Calculated properties

r2SCAN with HSE06 band edges predicts that an interstitial H atom in AlSnSbO₆ [P3̄1c] has a (+/0) CTL above the VBM of 3.53 eV and a (+/0) CTL below the CBM of 0.03 eV.
r2SCAN with HSE06 band edges gives an O vacancy in baddeleyite-type hafnia (site 4e at 0.43 0.17 0.66) (remark: further charges may be stable) a (-/2-) CTL above the VBM of 5.50 eV and a (-/2-) CTL below the CBM of 0.19 eV.
HSE06 hybrid DFT predicts that Si-site Zr paired with Si-site Zr in α-quartz silicon dioxide [P3₂21] has a (+/0) CTL above the VBM of 0.72 eV, a (+/0) CTL below the CBM of 7.06 eV, a (0/-) CTL above the VBM of 6.97 eV and a (0/-) CTL below the CBM of 0.82 eV.
HSE06 hybrid DFT predicts that the (110) surface of skutterudite IrP3 [Im-3] (ending in 2 P over Ir2P2, from the bulk band edges) has an ionization energy of 4.8 eV.